Computed values

In-Sb bond oxidation in an aqueous medium with Br2 as the oxidizing agent (InSb represented by an In(OH)2(H2O)-SbH2 cluster), 3 further explicit waters, etchant at 1 mol/L, multistep oxidation / PBE0-D3(BJ)/SMD//B3LYP-D4 (remark: this method missed its lab check; includes the metal's uptake of water; the metal may hold too few waters) / Gibbs energy of the first intermediate relative to the separated reactants (with the bond whole and no new group other than water on the metal after the oxidant has split, 25 °C) -177.7 kJ/mol / Gibbs energy of the second intermediate relative to the separated reactants (with the bond whole and no new group other than water on the metal after the oxidant has split, 25 °C) -191.3 kJ/mol / Gibbs energy of the third transition state relative to the separated reactants (In-Sb breaks, 25 °C) -169.1 kJ/mol / Gibbs energy of the product complex relative to the separated reactants (25 °C) -266.1 kJ/mol
wet-etch step in which aqueous NH2O⁻ breaks the SiF2-Si bond on a Si(100)-like edge of the H-capped Si10 cage, 3 further explicit waters, etchant at 1 mol/L, associative path / PBE0-D3(BJ)/SMD//B3LYP-D4 (remark: this method missed its lab check) / Gibbs energy of the first intermediate relative to the separated reactants (adduct, 25 °C) -37.4 kJ/mol / Gibbs energy of the second transition state relative to the separated reactants (Si-O forms, 25 °C) -3.9 kJ/mol / Gibbs energy of the second intermediate relative to the separated reactants (adduct, 25 °C) -12.6 kJ/mol / Gibbs energy of the third intermediate relative to the separated reactants (adduct, 25 °C) -38.2 kJ/mol / Gibbs energy of the fourth intermediate relative to the separated reactants (with the bond broken and a new group on the center, 25 °C) -44.9 kJ/mol / Gibbs energy of the fifth transition state relative to the separated reactants (H transfer, 25 °C) -40.6 kJ/mol